{"formula": "stannite copper manganese tin sulfide", "case": "uniaxial [001] strain of +1%", "xc": "DFT-PBEsol", "average volume per atom [Å3/atom]": 19.6}